DFT results

- (10-10)-oriented hexagonal close-packed Zn surface, 11.5 Å thick layer: DFT-PBE surface energy σ 0.55 J m-2 [experiment: Zn (P63/mmc): mean surface energy 0.83 J/m² (solid-vapor, at the melting point)]
- (100)-oriented t-ZrO2 surface, 3.6 Å thick layer: DFT-PBEsol surface energy σ 0.95 J m-2 [experiment: ZrO2 (tetragonal, P42/nmc): mean surface energy 0.9 J/m² (powder, nanostructure, surface enthalpy, nanocrystalline, area from XRD crystallite size, oxide melt solution calorimetry)]
- (010)-oriented monoclinic ordered TiSi0.5Ge0.5 surface [C2/m, no. 12], 7.3 Å thick layer: DFT-PBEsol surface energy σ 1.76 J m-2
- HfPdSi [Pnma], (001) surface, 7.6 Å film: DFT-PBE surface energy σ 2.30 J m-2
- (0001)-oriented ilmenite-type MgSnO3 surface, 14.1 Å thick layer: rigid-ion Morse (force field) surface energy σ 0.98 J m-2
- (11-20)-oriented rhombohedral Ga2CO surface [R3m, no. 160], 9.9 Å thick layer: DFT-PBE (remark: doubtful: it includes the strain energy of another functional's geometry) surface energy σ 1.11 J m-2
- (10-10)-oriented trigonal Ir3CuCo2Al6 surface [P-3m1, no. 164], 3.6 Å thick layer: MACE-MPA-0 (machine-learned potential) surface energy σ 2.11 J m-2
- (010)-oriented H-LaBO3 surface, 10.3 Å thick layer: PW91 (remark: doubtful: it includes the strain energy of another functional's geometry) surface energy σ 0.98 J m-2
- (100)-oriented orthorhombic Ga2AsCl surface [Pmn2_1, no. 31], 4.0 Å thick layer: DFT-PBEsol surface energy σ 0.25 J m-2
- (010)-oriented orthorhombic AgTlSe surface [Pnma, no. 62], 7.0 Å thick layer: DFT-PBE surface energy σ 0.16 J m-2
- Cd4HgS5 [I-4m2], (100) surface, 8.4 Å film: Stillinger-Weber (force field) surface energy σ 0.87 J m-2
- W2Mo [Cmmm], (100) surface, 9.0 Å film: DFT-r2SCAN (remark: doubtful: it includes the strain energy of another functional's geometry) surface energy σ 3.37 J m-2